DFT results

compound & symmetry & system & method & remark & E$_{form}$ [eV atom⁻¹] \\
\hline
tetragonal CuTaTi$_2$ & I4/mmm & - & r2SCAN & doubtful: it includes the strain energy of another functional's geometry & 0.02 \\
CrPt4Ag3 & I4/mmm & - & BEEF-vdW & doubtful: it includes the strain energy of another functional's geometry & 0.02 \\
trigonal BiIn$_4$ & P$\bar{3}$m1 & - & OFR2 & - & 0.04 \\
trigonal Mg$_5$S$_4$SnTe$_2$ & P3m1 & - & HSE06 & - & -1.07 \\
rhombohedral CuInO$_6$Si$_2$ & R3 & - & LDA & doubtful: it includes the strain energy of another functional's geometry & -2.36 \\
monoclinic Al$_4$AsGaN$_2$P$_4$ & Cm & - & PET-OMAD-S (machine-learned potential) & - & -0.46 \\
rhombohedral lithium antimonate (LiSbO$_3$) & R$\bar{3}$c & - & HSE06 & - & -1.72 \\
tetragonal B$_2$Fe$_5$Si & I4/mcm & - & MS-B86bl & doubtful: it includes the strain energy of another functional's geometry & -0.32 \\
orthorhombic AgIn$_5$Y$_6$ & Cmmm & - & r2SCAN & - & -0.59 \\
trigonal AgCl$_3$Mg & P$\bar{3}$1m & - & PBEsol & - & -1.31 \\
hexagonal Mo$_2$STe$_3$ & P$\bar{6}$m2 & P3m1 ordering, 12% unlike pairs & LDA & - & -0.43 \\
monoclinic SeTeTi & P2$_1$/m & - & rev-vdW-DF2 & - & -0.93 \\
tetragonal AgCo$_4$FeGa$_2$ & P4/mmm & - & SCAN+rVV10 & doubtful: it includes the strain energy of another functional's geometry & -0.04 \\
tetragonal BaFScSi & P4/nmm & - & r2SCAN & - & -1.95 \\
tetragonal Mo$_3$P$_2$ & P4/mbm & - & SOGGA11 & - & -0.30 \\
rhombohedral Al$_5$As$_4$B$_2$Bi$_3$ & R3m & - & r2SCAN & - & 0.04 \\